First-principles data

Within r²SCAN, Ge on P's site in InAl3P4 (P-43m) (an ordered alloy) (remark: this charge state isn't settled) is found to have a distance from the Ge atom to its nearest neighbour, Al (charge +1) of 2.46 Å and a displacement of the Ge atom from the lattice site (charge +1) of 0.23 Å.
Ge at the Sb position in cubic Al4Sb3As (P-43m, No. 215) (ordered alloy) was studied in HSE, where its distance from the Ge atom to its nearest neighbour, Al (charge 0) equals 2.49 Å and its displacement of the Ge atom from the lattice site (charge 0) equals 0.04 Å.